Simulation summary

compound & symmetry & system & method & remark & result & experimental value \\
\hline
YCuZnIn2 & I4mm & - & PET-OMat-S (machine-learned potential) & - & single-crystal elastic constant C44 30.41 GPa; VRH Poisson's ratio 0.334; longitudinal sound velocity v_l (polycrystalline) 3.876 km/s; transverse sound velocity v_t of the polycrystalline aggregate 1.936 km/s; Θ_D (elastic) 234.0 K & - \\
tetragonal As1 Ca2 Mg1 N1 & No. 123 & - & SOGGA & - & single-crystal elastic constant C44 64.59 GPa; VRH Poisson's ratio 0.175; longitudinal sound velocity v_l (polycrystalline) 6.706 km/s; transverse sound velocity v_t of the polycrystalline aggregate 4.209 km/s; Θ_D (elastic) 519.1 K & - \\
tetragonal Ta-Co-Al compound TaCo₂Al₅ & No. 139 & - & MACE-MPA-0 (machine-learned potential) & - & single-crystal elastic constant C44 110.3 GPa; VRH Poisson's ratio 0.241; longitudinal sound velocity v_l (polycrystalline) 6.510 km/s; transverse sound velocity v_t of the polycrystalline aggregate 3.803 km/s; Θ_D (elastic) 523.6 K & - \\
trigonal Co-Au-Cu-Sn compound CoAuCuSn₃ & No. 164 & - & MACE-MPA-0 (machine-learned potential) & - & single-crystal elastic constant C44 37.60 GPa; VRH Poisson's ratio 0.340; longitudinal sound velocity v_l (polycrystalline) 3.679 km/s; transverse sound velocity v_t of the polycrystalline aggregate 1.812 km/s; Θ_D (elastic) 224.0 K & - \\
trigonal hafnium platinum nickel germanide Hf₃Pt₂NiGe₃ & No. 156 & - & PET-OMat-S+D3(BJ) (machine-learned potential) & - & single-crystal elastic constant C44 64.05 GPa; VRH Poisson's ratio 0.310; longitudinal sound velocity v_l (polycrystalline) 4.441 km/s; transverse sound velocity v_t of the polycrystalline aggregate 2.332 km/s; Θ_D (elastic) 295.3 K & - \\
InYPo2 & R-3m & - & PET-MAD-S 1.6 (machine-learned potential) & - & single-crystal elastic constant C44 23.83 GPa; VRH Poisson's ratio 0.261; longitudinal sound velocity v_l (polycrystalline) 2.801 km/s; transverse sound velocity v_t of the polycrystalline aggregate 1.592 km/s; Θ_D (elastic) 158.8 K & - \\
tetragonal O1 S2 Sc2 & No. 129 & - & HSE06+D3(BJ) & - & single-crystal elastic constant C44 5.37 GPa; VRH Poisson's ratio 0.368 & - \\
rhombohedral magnesium indium sulfide (MgIn₂S₄) & No. 166 & - & PET-OMat-S+D3(BJ) (machine-learned potential) & - & single-crystal elastic constant C44 10.68 GPa; VRH Poisson's ratio 0.314 & - \\
hexagonal Ti-Ni compound TiNi₇ & No. 187 & - & MEAM (force field) & - & single-crystal elastic constant C44 74.77 GPa; VRH Poisson's ratio 0.307; longitudinal sound velocity v_l (polycrystalline) 5.657 km/s; transverse sound velocity v_t of the polycrystalline aggregate 2.984 km/s; Θ_D (elastic) 440.6 K & - \\
rhombohedral As2 Cs2 Cu1 K1 Rb2 & No. 166 & - & MACE-MPA-0 (machine-learned potential) & - & single-crystal elastic constant C44 3.12 GPa; VRH Poisson's ratio 0.334; longitudinal sound velocity v_l (polycrystalline) 2.282 km/s; transverse sound velocity v_t of the polycrystalline aggregate 1.139 km/s; Θ_D (elastic) 114.0 K & - \\
tetragonal As4 Ge1 In2 Zn1 & No. 121 & - & SG4 & - & single-crystal elastic constant C44 39.68 GPa; VRH Poisson's ratio 0.292; longitudinal sound velocity v_l (polycrystalline) 4.283 km/s; transverse sound velocity v_t of the polycrystalline aggregate 2.320 km/s; Θ_D (elastic) 263.1 K & - \\
HfTiV2Pd12 & I4/mmm & - & MACE-MPA-0 (machine-learned potential) & - & single-crystal elastic constant C44 114.0 GPa; VRH Poisson's ratio 0.279; longitudinal sound velocity v_l (polycrystalline) 5.279 km/s; transverse sound velocity v_t of the polycrystalline aggregate 2.923 km/s; Θ_D (elastic) 390.2 K & - \\
tetragonal B1 Ga1 N2 & No. 115 & - & MACE-MPA-0 (machine-learned potential) & - & single-crystal elastic constant C44 179.6 GPa; VRH Poisson's ratio 0.248; estimated Vickers hardness (empirical correlation) 21.34 GPa; longitudinal sound velocity v_l (polycrystalline) 8.909 km/s; transverse sound velocity v_t of the polycrystalline aggregate 5.155 km/s; Θ_D (elastic) 835.6 K & - \\
tetragonal Gd2 Hf1 N2 S2 & No. 139 & - & MACE-MPA-0 (machine-learned potential) & - & single-crystal elastic constant C44 50.90 GPa; VRH Poisson's ratio 0.266; longitudinal sound velocity v_l (polycrystalline) 5.383 km/s; transverse sound velocity v_t of the polycrystalline aggregate 3.041 km/s; Θ_D (elastic) 390.3 K & - \\
Na3SbF6 & R3 & - & SevenNet-l3i5 (machine-learned potential) & - & single-crystal elastic constant C44 15.07 GPa; VRH Poisson's ratio 0.306; longitudinal sound velocity v_l (polycrystalline) 3.902 km/s; transverse sound velocity v_t of the polycrystalline aggregate 2.061 km/s; Θ_D (elastic) 275.9 K & - \\
ZrRh8 & I4/mmm & - & GFN1-xTB (tight binding) & - & single-crystal elastic constant C44 65.01 GPa; VRH Poisson's ratio 0.329; longitudinal sound velocity v_l (polycrystalline) 4.744 km/s; transverse sound velocity v_t of the polycrystalline aggregate 2.396 km/s; Θ_D (elastic) 320.4 K & - \\
Si & I4/mmm & - & PET-MAD-S 1.6 (machine-learned potential) & - & single-crystal elastic constant C44 5.55 GPa; VRH Poisson's ratio 0.400 & Si (diamond cubic, Fd-3m): Poisson's ratio = 0.28 (300 K, (100) orientation) \\
tetragonal hafnium iron zinc germanide HfFe₄Zn₂Ge & No. 123 & - & r2SCAN meta-GGA & - & single-crystal elastic constant C44 51.58 GPa; largest atomic spin magnetic moment 2.359 μ_B & - \\
SrCd2Au2Al2 & R-3m & - & PET-OMat-S (machine-learned potential) & - & single-crystal elastic constant C44 21.48 GPa; VRH Poisson's ratio 0.335; longitudinal sound velocity v_l (polycrystalline) 3.280 km/s; transverse sound velocity v_t of the polycrystalline aggregate 1.635 km/s; Θ_D (elastic) 191.8 K & - \\
tetragonal Hf-Cr-In compound HfCr₄In₃ & No. 123 & - & PET-OMat-S (machine-learned potential) & - & single-crystal elastic constant C44 74.21 GPa; VRH Poisson's ratio 0.241; longitudinal sound velocity v_l (polycrystalline) 3.919 km/s; transverse sound velocity v_t of the polycrystalline aggregate 2.288 km/s; Θ_D (elastic) 290.1 K & - \\
trigonal Au-Pd-Co-In compound AuPdCo₆In₄ & No. 156 & - & MACE-MPA-0 (machine-learned potential) & - & single-crystal elastic constant C44 18.67 GPa; VRH Poisson's ratio 0.418; longitudinal sound velocity v_l (polycrystalline) 3.791 km/s; transverse sound velocity v_t of the polycrystalline aggregate 1.419 km/s; Θ_D (elastic) 193.9 K & - \\
Ag2ZnSiTe4 & I-4 & on the lattice of Na2ZnSiTe4 & PET-OMat-S+D3(BJ) (machine-learned potential) & - & single-crystal elastic constant C44 14.56 GPa; VRH Poisson's ratio 0.348; longitudinal sound velocity v_l (polycrystalline) 2.396 km/s; transverse sound velocity v_t of the polycrystalline aggregate 1.155 km/s; Θ_D (elastic) 123.2 K & - \\
Sr4Hf3O10 & I4/mmm & - & MACE-MPA-0 (machine-learned potential) & - & single-crystal elastic constant C44 70.32 GPa; VRH Poisson's ratio 0.255; longitudinal sound velocity v_l (polycrystalline) 6.073 km/s; transverse sound velocity v_t of the polycrystalline aggregate 3.482 km/s; Θ_D (elastic) 469.6 K & - \\
rhombohedral Cd3 Se4 Te4 Zn5 & No. 160 & - & Stillinger-Weber (force field) & - & single-crystal elastic constant C44 23.02 GPa; VRH Poisson's ratio 0.311; longitudinal sound velocity v_l (polycrystalline) 4.008 km/s; transverse sound velocity v_t of the polycrystalline aggregate 2.101 km/s; Θ_D (elastic) 232.5 K & - \\
tetragonal Ni-Ag compound NiAg₈ & No. 139 & - & EAM (force field) & - & single-crystal elastic constant C44 53.01 GPa; VRH Poisson's ratio 0.358; longitudinal sound velocity v_l (polycrystalline) 3.925 km/s; transverse sound velocity v_t of the polycrystalline aggregate 1.848 km/s; Θ_D (elastic) 243.0 K & - \\
tetragonal magnesium cadmium oxide MgCdO₂ & No. 129 & - & SevenNet-l3i5 (machine-learned potential) & - & single-crystal elastic constant C44 54.61 GPa; VRH Poisson's ratio 0.316; longitudinal sound velocity v_l (polycrystalline) 5.978 km/s; transverse sound velocity v_t of the polycrystalline aggregate 3.101 km/s; Θ_D (elastic) 453.1 K & - \\
tetragonal Co2 Cr1 Ga2 Ir2 Zn1 & No. 99 & - & MACE-MPA-0 (machine-learned potential) & - & single-crystal elastic constant C44 114.1 GPa; VRH Poisson's ratio 0.322; longitudinal sound velocity v_l (polycrystalline) 4.958 km/s; transverse sound velocity v_t of the polycrystalline aggregate 2.542 km/s; Θ_D (elastic) 360.6 K & - \\
cubic Rh-Co compound Rh₇Co & No. 225 & - & DFT (PBEsol) & not the ground state & single-crystal elastic constant C44 205.9 GPa; largest atomic spin magnetic moment 1.915 μ_B; VRH Poisson's ratio 0.255; longitudinal sound velocity v_l (polycrystalline) 6.376 km/s; transverse sound velocity v_t of the polycrystalline aggregate 3.659 km/s; Θ_D (elastic) 511.6 K & - \\
rhombohedral iron rhodium silicide Fe₃RhSi₄ & No. 146 & - & PET-OMat-S (machine-learned potential) & - & single-crystal elastic constant C44 105.8 GPa; VRH Poisson's ratio 0.261; longitudinal sound velocity v_l (polycrystalline) 7.126 km/s; transverse sound velocity v_t of the polycrystalline aggregate 4.051 km/s; Θ_D (elastic) 592.2 K & - \\
tetragonal manganese nickel antimonide MnNi₂Sb & No. 123 & - & PET-OMat-S (machine-learned potential) & - & single-crystal elastic constant C44 64.50 GPa; ω_max(Γ) of the simulation cell 246.3 cm-1; VRH Poisson's ratio 0.278; longitudinal sound velocity v_l (polycrystalline) 4.106 km/s; transverse sound velocity v_t of the polycrystalline aggregate 2.277 km/s; Θ_D (elastic) 316.1 K & - \\
hexagonal cesium rubidium potassium arsenide Cs₄RbKAs₂ & No. 189 & - & PET-OMat-S (machine-learned potential) & - & single-crystal elastic constant C44 3.94 GPa; VRH Poisson's ratio 0.384; longitudinal sound velocity v_l (polycrystalline) 1.908 km/s; transverse sound velocity v_t of the polycrystalline aggregate 0.828 km/s; Θ_D (elastic) 76.78 K & - \\
tetragonal strontium palladium selenide SrPdSe & No. 109 & - & PET-OMat-S (machine-learned potential) & - & single-crystal elastic constant C44 16.18 GPa; VRH Poisson's ratio 0.346; longitudinal sound velocity v_l (polycrystalline) 3.719 km/s; transverse sound velocity v_t of the polycrystalline aggregate 1.805 km/s; Θ_D (elastic) 208.5 K & - \\